First-principles data

Crystal & Space group & Case & Theory & Remark & Result & experiment \\
\hline
beta-cristobalite-type GeO$_{2}$(110) surface & I$\bar{4}$2d, no. 122 & slab thickness = 7.2 Å & DFT-LDA & - & ionization energy 8.20 eV & - \\
YInSe2 & R3m & (11-20) surface, 6.1 Å film & HISS & - & electron affinity (EA) 2.66 eV & - \\
Cu5Ge & Cmmm & neutral Cu-on-Ge antisite, 36-atom cell, Ge-rich & r²SCAN & - & E$_{f}$ -0.12 eV & - \\
Cd₂Rb₃KCl₄Br₄ & Amm2 & - & r²SCAN & doubtful & directional harmonic mean hole mass ⟨1/m$_{h}$*⟩⁻¹ 1.874 m_0 & - \\
Y-In compound YIn$_{3}$ & C2/m, no. 12 & neutral antisite In on the Y sublattice (site 2 of 2), simulation box of 36 atoms & r²SCAN & - & mean outward displacement of first-shell atoms from the defect site -0.040 Å; maximum atomic displacement in the host lattice 0.095 Å & - \\
half-Heusler AsLiZn(110) surface & F$\bar{4}$3m, no. 216 & slab thickness = 16.6 Å & PBEsol+U & - & computed minimum vertical band gap 0.933 eV & bulk AsLiZn (F-43m): band gap 1.5 eV (direct) \\
La-Pt-In-Ga compound LaPtInGa$_{2}$ & P4/nmm, no. 129 & neutral missing Pt atom, 30-atom cell, μ$_{i}$ = μ$_{i}$(pure element) & GGA-PBEsol & - & E$_{f}$ 1.75 eV & - \\
barium magnesium copper antimonide (Ba$_{3}$Mg$_{2}$Cu$_{2}$Sb$_{4}$) & P$\bar{3}$m1, no. 164 & Sb-site Bi (4-fold site), 1 out of 16 & AM05 & doubtful: it includes the strain energy of another functional's geometry & substitution energy E$_{sub}$ 0.42 eV & - \\